{"formula": "monoclinic hafnium oxide", "sg": "P2_1/c", "case": "Rh at an interstitial site, spin-polarized, total moment 0 μB at charge state +3 and 1 μB at charge state +2", "xc": "HISS", "remark": "an unsure charge correction; this method missed its lab check", "triple donor level (3+/2+) above Ev [eV]": 1.74, "triple donor level (3+/2+) below Ec [eV]": 4.83}
{"formula": "α-GeTe", "sg": "R3m", "case": "Rh on Ge's site", "xc": "HSE06", "remark": "spin-orbit coupling matters here, and is left out; less sure for a partly filled d or f shell; this method missed its lab check", "triple acceptor level (2−/3−) above Ev [eV]": 0.29, "triple acceptor level (2−/3−) below Ec [eV]": 0.44}
{"formula": "vacancy of Hf beside a vacancy of S in free-standing monolayer 1T-HfS2", "xc": "r²SCAN+rVV10 with spin–orbit coupling", "remark": "one charge is never the lowest in HSE06 (negative U); such values missed their lab check", "double donor level (2+/+) above Ev [eV]": 0.41, "double donor level (2+/+) below Ec [eV]": 1.15, "vacuum-aligned ε(+2/+1) [eV]": -6.23, "donor level (+/0) above Ev [eV]": -0.18, "donor level (+/0) below Ec [eV]": 1.74, "vacuum-aligned ε(+1/0) [eV]": -6.82}
{"formula": "Cu interstitial defect in hydrogenated a-C with 36 at.% H", "case": "average of the lowest-energy sites of the cells", "xc": "DD-PBE0 on r²SCAN geometries", "remark": "not checked against measurements; the glass is a bond-switching model", "donor level (+/0) above Ev [eV]": 1.72, "acceptor level (0/−) above Ev [eV]": 3.11}
{"formula": "GaAs (gallium arsenide)", "case": "substitutional K impurity at the Ga site", "xc": "DD-RSH-CAM", "remark": "spin-orbit coupling matters here, and is left out; a charge may not be stable", "double acceptor level (−/2−) above Ev [eV]": 0.80, "double acceptor level (−/2−) below Ec [eV]": 0.77}
{"formula": "beta-silicon nitride", "case": "H at an interstitial site paired with a substitutional C impurity at the Si site, total spin moment of 1 μB in the 0 charge state and 0 μB in the -1 charge state, with a metastable structure in the 0 charge state", "xc": "DD-r²SCAN", "remark": "it has rearranged away from the named sites; one charge is never the lowest (negative U)", "acceptor level (0/−) above Ev [eV]": 2.39, "acceptor level (0/−) below Ec [eV]": 4.56}
{"formula": "YAl3N4", "sg": "Cm", "case": "O at an interstitial site, atomically ordered alloy", "xc": "HSE06", "remark": "a lower state may be missing; the host's gap may be too narrow; this method missed its lab check", "transition level (0/2−) above Ev [eV]": 2.26, "transition level (0/2−) below Ec [eV]": 1.48}
{"formula": "substitutional Mo–Se vacancy complex, with Mo at the W site, in freestanding monolayer 2H-WSe2", "xc": "r²SCAN+rVV10", "remark": "such values missed their lab check", "acceptor level (0/−) above Ev [eV]": 1.35, "acceptor level (0/−) below Ec [eV]": 0.35, "vacuum-aligned ε(0/-1) [eV]": -4.00}
{"formula": "4H-SiC", "sg": "P63mc", "case": "Sr on C's site, on the 2a site with 4 Si neighbours at a mean 1.89 Å", "xc": "DD-RSH-CAM", "transition level (4+/3+) above Ev [eV]": 0.71, "transition level (4+/3+) below Ec [eV]": 2.62}
{"formula": "AlN (aluminum nitride)", "case": "H at an interstitial site", "xc": "r²SCAN with HSE06 band edges", "remark": "the host's gap may be too narrow", "transition level (+/−) above Ev [eV]": 3.25, "transition level (+/−) below Ec [eV]": 2.35}
{"formula": "P substituting for S in free-standing monolayer 2H-MoS2", "xc": "r²SCAN+rVV10", "remark": "such values missed their lab check", "donor level (+/0) above Ev [eV]": -0.33, "donor level (+/0) below Ec [eV]": 2.10, "vacuum-aligned ε(+1/0) [eV]": -6.49, "acceptor level (0/−) above Ev [eV]": 0.59, "acceptor level (0/−) below Ec [eV]": 1.17, "vacuum-aligned ε(0/-1) [eV]": -5.57}
{"formula": "α-quartz silica", "sg": "P3_221", "case": "substitutional As impurity at the O site, most favourable atomic arrangement for each defect charge", "xc": "r2SCAN", "remark": "not checked against measurements", "acceptor level (0/−) above Ev [eV]": 4.29, "pressure coefficient of the (0/-1) transition level relative to the valence band maximum [meV/GPa]": 33, "shift per unit pressure of the (0/-1) trap depth measured from the conduction band edge, EC − ET [meV/GPa]": 60}